{"formula": "polar orthorhombic hafnium(IV) oxide", "sg": "#29", "case": "Zr_Hf-Oᵢ complex, charge -1, spin 1/2, about C1 symmetry, nucleus: Hf with 8 O at 2.02 to 2.88 Å, 2.88 Å from the atom with the most spin", "xc": "DD-PBE0 on HSE06 geometries", "remark": "this charge is never the stable one; the electron may be partly the host's own", "Voronoi spin population of the atom [electrons]": -0.008}
{"formula": "4H-carborundum", "case": "Ta_Si defect, 4H polytype, charge -1, spin 1, on the quasi-cubic site of Si, about C3v symmetry, nucleus: Ta with 5 C at 2.07 to 2.77 Å, part of the defect and with the most spin", "xc": "r²SCAN on HSE06 geometries", "Voronoi spin population of the atom [electrons]": 1.010}